Calculated properties

We ran r2SCAN + SOC on WMoSe3S [P-6m2] and found that its SOC-induced valence-band spin splitting is 490 meV.

We ran r2SCAN + SOC on semi-Heusler CuMnSb and found that its μ_orb of Mn (spins ∥ c) is 0.027 μ_B, its m_orb(Mn) for M ∥ a is 0.021 μ_B and its m_orb(Sb) for M ∥ a is 0.002 μ_B.

We ran DFT-r2SCAN on 197Au Mössbauer spectroscopy of Ag7Au2In2Sn [Imm2] and found that its Mössbauer quadrupole splitting of gold is -1.38 mm/s, its V_zz at the Au nucleus is -12.1 ×10²¹ V/m² and its EFG asymmetry (Au) is 0.69.

We ran DFT-r2SCAN on GeIr2Li6 [R-3m] and found that its V_zz at the Ir nucleus is -18.4 ×10²¹ V/m² and its EFG asymmetry (Ir) is 0.00.